| Crystal | Symmetry | System | Method | Remark | Result | experimental value |
|---|---|---|---|---|---|---|
| strontium nickel sulfide SrNi3S4 | I-42m | - | DFT (PBEsol) | - | calculated density 4.57 g/cc; D(E_F) 0.93 per eV per atom | - |
| LaBiOSe2 | P4/nmm | - | HSE06 with spin-orbit coupling | - | E_g (HSE06+SOC) 0.46 eV; signed inversion gap at the HSE06 level (positive if normal, negative if inverted) 3.34 eV; HSE06 topological band gap 0.00 eV | - |
| intermetallic AcAu2In | Fm-3m | - | DFT (r2SCAN) | - | bandwidth of hyperbolic dispersion 0.00 eV; chroma √(a*² + b*²) 25; lightness in CIE L*a*b* colour space 84; a* (redness/greenness) 0.00; color coordinate b* 25; smallest eigenvalue of the plasma frequency tensor 6.01 eV | - |
| BaLa2SiN4 | I-42d | - | DFT (r2SCAN) | - | magnetic moment per atom 0.0 μB per atom | - |
| ThZr(CN2)N2 | P-3m1 | - | hybrid DFT (HSE06) | - | calculated band gap E_g 3.0 eV | - |
| orthorhombic Ca2Si | Pnma | - | hybrid DFT (HSE06) | - | calculated smallest direct gap 0.72 eV; calculated density 2.16 g/cc; energy relative to competing phases -37 meV atom⁻¹ | band gap 0.9 eV (298 K, from conductivity slope or optical absorption edge, not stated which), density 2.17 g/cm³ (PbCl2 type) |
| ZrSeS | P3m1 | temperature: 300, bands: hse06, carriers: electrons, doping: 19 | strained cells' levels (r²SCAN, without spin-orbit coupling) | - | deformation potential constant E_1 for electrons 3.3 eV | - |
| BaMg(CO3)2 | R-3 | - | DFT (PBEsol) | - | calculated density 3.85 g/cc | BaMg(CO3)2 (norsethite): density 3.84 g/cm³ (calculated from X-ray cell) |
| thallium tin iodide TlSnI3 | Cmcm | - | r²SCAN+rVV10 | - | calculated density 5.93 g/cc; energy relative to competing phases -5 meV atom⁻¹; atomization energy per atom 2.65 eV/atom | - |
| Tl2Te2Br | Amm2 | - | r²SCAN+rVV10 | - | ΔE_f -0.4 eV/atom | - |
| lithium vanadium gold hydride Li2V8Au3H7 | I-4m2 | - | DFT (PBEsol) | the magnetic order is undecided | magnetic moment per atom 0.0 μB per atom | - |
| hafnium tantalum gallium hydride Hf3Ta2Ga3H | P63/mcm | - | DFT (r2SCAN) | - | calculated density 12.58 g/cc; energy relative to competing phases 15 meV atom⁻¹; atomization energy per atom 5.60 eV/atom; D(E_F) 0.29 per eV per atom | - |
| yttrium iron nitride Y2FeN3 | Immm | - | DFT (r2SCAN) | - | calculated smallest direct gap 1.01 eV | - |
| intermetallic ZrSn2 | Fddd | - | r²SCAN+rVV10, from the optical spectrum | - | Drude plasma energy ħω_p 4.73 eV | - |
| Ba2Sn2TeS3 | P1 | - | DFT (r2SCAN) | - | volume 31 Å3/atom | - |
| vanadium cobalt silicide VCoSi | Pnma | - | DFT (r2SCAN) | - | ΔE_f -0.5 eV/atom | - |
| RbNbOCl4 | C2 | - | r²SCAN+rVV10 | - | hydrostatic piezoelectric coefficient d_h 8.4 pC/N; minimum principal converse piezoelectric coefficient d with the field along the polar axis -8.4 pC/N; largest shear piezoelectric strain constant 24.2 pC/N; maximum thickness-shear mode (TSM) coupling k² 10.1 % | - |
| InSnTe2 | I41/amd | - | DFT (r2SCAN) | - | ΔE_f -0.3 eV/atom | - |
| osmium boride Os2B3 | P63/mmc | - | time-dependent LDA | - | main EELS peak energy (TDDFT) 29.1 eV | - |
| intermetallic KPd3Be2 | P6/mmm | - | a learned potential, on a structure that the potential relaxed and DFT didn't | - | V_MLIP (MLIP-relaxed geometry, not DFT-relaxed) 15.18 Å3/atom; energy of formation ΔE_f from a machine-learned interatomic potential at the geometry optimized with that potential rather than DFT -0.325 eV/atom; MLIP energy above competing phases (MLIP-relaxed structure, no DFT relaxation) 172 meV atom⁻¹ | - |
| MgZr2ON2 | I4/mmm | - | DFT (PBE) | - | magnetic moment per atom 0.0 μB per atom | - |
| cesium copper molybdenum oxide CsCuMoO4 | F-43m | - | the Bethe-Salpeter equation (on r²SCAN's bands) | - | E_b^BSE (lowest singlet exciton) 1.045 eV; splitting between the lowest singlet and the lowest bright exciton 41 meV; total oscillator strength f_tot of the first bright exciton 0.95 per nm³; energy of the lowest singlet exciton relative to the lowest triplet 70.7 meV | - |
| LiMg2Zr | P4/mmm | - | DFT (PBE) | - | ΔE_f 0.0 eV/atom | - |
| intermetallic HfMoTc2 | Fm-3m | - | DFT (PBEsol) | - | volume 16 Å3/atom | - |
| intermetallic SrAuAl | P4/nmm | - | DFT (r2SCAN) | - | magnetic moment per atom 0.0 μB per atom | - |
| hafnium sulfide Hf2S | P-3m1 | - | DFT (r2SCAN) | - | magnetic moment per atom 0.0 μB per atom | - |
| SrBeAsH | P4/nmm | - | DFT (r2SCAN) | - | calculated band gap E_g 1.5 eV | - |
| beta-ThSi2 | - | - | DFT (PBEsol) | - | line resistivity at 8 nm linewidth and 300 K (square cross-section) 23.5 micro-ohm cm | - |
| CsTaB2O6 | Pmn21 | - | the Bethe-Salpeter equation (on r²SCAN's bands) | - | E_b^BSE (lowest singlet exciton) 0.951 eV; splitting between the lowest singlet and the lowest bright exciton 200 meV; splitting between the lowest singlet and the first non-dark singlet 23 meV; total oscillator strength f_tot of the first bright exciton 0.32 per nm³; oscillator strength f of the lowest-energy bright exciton, maximized over light polarization 1.0 per nm³; energy of the lowest singlet exciton relative to the lowest triplet 236.0 meV | - |
| Hg3Zn2(CN)4Cl2 | Cm | - | DFT (r2SCAN) | - | volume 27 Å3/atom | - |
| intermetallic ZrMo | Pm-3m | - | DFT (r2SCAN) | - | ΔE_f 0.1 eV/atom | - |
| Ge2PoO6 | P-31m | - | hybrid DFT (HSE06) | - | ΔE_f -1.4 eV/atom | - |